Calculations on K2SnCl6 (Fm-3m, cubic) (-1.2% uniaxial strain along [110]) with PW91 yield an energy difference ΔE with respect to the unstrained lattice of 0.312 meV/atom and an axial stress under uniaxial loading (tensile positive) of -0.197 GPa.